Simulation summary

Within r2SCAN+rVV10, the band of the Si-O stretch of O bonded to Ru and Si (mixed with the Si-O stretch of OH bonded to Si; the lower in wavenumber of 2 such; one mode per cell) at the reacting site after the step O-H* + O-Ru(C5H5)* → (O)2Ru* + CpH (earlier: RuCp2 binds at O-H and loses Cp as CpH) on amorphous SiO2 with 4.1 OH per nm² (1.5 nm² cell) (remark: such values missed their lab check in r2SCAN+rVV10; one small patch, and a learned potential made the glass; the product may have lower forms) is found to have a harmonic vibrational wavenumber ν̃ of 906 cm⁻¹ and a harmonic frequency with H replaced by D of 901 cm⁻¹.